vdW-DF-C09 gives HfZrO4 (I-4m2) (-0.75% biaxial strain in the (001) plane) a volume of 14.0 Å³/atom.